compound  case  functional  remark  initial-state part of the O 1s shift (relative to the substrate's own line) [eV]
(101) surface of α-cristobalite SiO₂ with a single-silanol density of 4.9 nm⁻²  surface O atom (bonded to H and Si, and to Fe of the adsorbate; level with the adsorbate-free surface's top heavy atom) beside the adsorbed product of the step O-Fe(C5H5)* + O3 → O-Fe(C5H5O3)* (earlier: FeCp2 binds at O-H and loses Cp as CpH), surface coverage 0.61 nm⁻²  r²SCAN ΔSCF on r²SCAN+rVV10 geometries  its lab check passed, but had no case like this; the product may have lower forms  1.28